Simulation summary

Formula; Space group; Theory; Theoretical band gap [eV]
SrGa2As2O; P63mc; r²SCANh; 1.99